Calculated properties

HSEsol predicts that cadmium dolomite (Mg₀.₅Cd₀.₅CO₃) (remark: doubtful: it includes the strain energy of another functional's geometry) has an excess enthalpy over a mechanical mixture of R3̄c CdCO₃ and R3̄c MgCO₃ of -5.692 meV per atom.